DFT results

Formula & Space group & Functional & Result \\
\hline
filled skutterudite CaFe4Sb12 & - & r2SCAN & distance between the nearest iron and antimony atoms 2.57 Å; distance between the nearest calcium and antimony atoms 3.43 Å \\
Pd3Zn2Zr2 & #12 & r2SCAN & d_NN(Zn–Zn) 2.48 Å; distance between the nearest palladium and zinc atoms 2.54 Å; distance between the nearest zirconium and palladium atoms 2.72 Å \\
Mn4Ta3Ti & #123 & r2SCAN & distance between the nearest tantalum and manganese atoms 2.60 Å; distance between the nearest titanium and manganese atoms 2.62 Å \\
Ga3MgSn4Sr2 & #115 & r2SCAN & distance between the nearest gallium and tin atoms 2.67 Å; distance between the nearest magnesium and tin atoms 2.87 Å; distance between the nearest strontium and tin atoms 3.65 Å \\
Ag3Au2Bi2 & C2/m & r2SCAN & distance between the nearest silver and gold atoms 2.81 Å; distance between the nearest gold and bismuth atoms 3.00 Å \\
Cr3CuO16P4 & #6 & r2SCAN+U & distance between the nearest phosphorus and oxygen atoms 1.50 Å; distance between the nearest chromium and oxygen atoms 1.87 Å; distance between the nearest copper and oxygen atoms 1.87 Å \\
GdPtRh & #74 & r2SCAN & d_NN(Rh–Rh) 2.68 Å; d_NN(Pt–Pt) 2.69 Å; distance between the nearest gadolinium and rhodium atoms 3.15 Å \\
F8Ge2V & #2 & r2SCAN+U+rVV10 & distance between the nearest vanadium and fluorine atoms 1.75 Å; distance between the nearest germanium and fluorine atoms 1.80 Å \\
Cd2InLiSe4 & #8 & r2SCAN+rVV10 & distance between the nearest lithium and selenium atoms 2.50 Å; distance between the nearest indium and selenium atoms 2.54 Å; distance between the nearest cadmium and selenium atoms 2.58 Å \\
Ag2Cl6KV & #146 & r2SCAN+U+rVV10 & distance between the nearest vanadium and chlorine atoms 2.40 Å; distance between the nearest silver and chlorine atoms 2.64 Å; distance between the nearest potassium and chlorine atoms 2.96 Å \\
InIrO6Sr2 & #12 & r2SCAN & distance between the nearest iridium and oxygen atoms 1.96 Å; distance between the nearest indium and oxygen atoms 2.13 Å; distance between the nearest strontium and oxygen atoms 2.47 Å \\
O6PbTaTi & #163 & r2SCAN & distance between the nearest titanium and oxygen atoms 1.96 Å; distance between the nearest tantalum and oxygen atoms 1.98 Å; distance between the nearest lead and oxygen atoms 2.37 Å \\
CaPPd3 & #129 & r2SCAN & distance between the nearest palladium and phosphorus atoms 2.25 Å; distance between the nearest calcium and palladium atoms 2.97 Å \\
Cl4CoRa & #141 & r2SCAN+U+rVV10 & distance between the nearest cobalt and chlorine atoms 2.27 Å; distance between the nearest radium and chlorine atoms 3.19 Å \\
LiS4Sc3 & #65 & r2SCAN & distance between the nearest lithium and sulfur atoms 2.58 Å; distance between the nearest scandium and sulfur atoms 2.60 Å \\
CuPd2Pt9 & #123 & r2SCAN & distance between the nearest platinum and copper atoms 2.72 Å; d_NN(Pt–Pt) 2.72 Å; distance between the nearest palladium and platinum atoms 2.76 Å \\